Within DFT-HSE06, a nearest-neighbor Zn<sub>Ga</sub>–In<sub>Ga</sub> pair in wurtzite GaN (charge 0, spin 1/2, about Cs symmetry, nucleus: In with 4 N at 2.10 to 2.12 Å, part of the defect, 5.0 Å from the atom with the most spin) (remark: the isotropic part lacks core polarization) is found to have an A(¹¹⁵In) principal value (smallest in magnitude) of -82.3 MHz, an A(¹¹⁵In) principal value (second largest in magnitude) of -109 MHz and a largest-magnitude principal value of the ¹¹⁵In hyperfine tensor of -110 MHz.